First-principles data

When an O atom (bonded to 1 In and 3 Zn at 1.97 to 2.15 Å) (the higher in coupling of 2 such) in amorphous InGaZnO$_{4}$ generated with a cooling rate of 270 K/ps (melt-quench model no. 1, without defects) is calculated with r²SCAN with semicore states (remark: such values missed their lab check; a learned potential made the glass; the sign means little, as η is near 1), the C_Q(¹⁷O) is 1.87 MHz.